Simulation summary

crystal  space group  theory  calculated Eg (direct) [eV]
BiIrLi2O6  R3  HSE06  0.40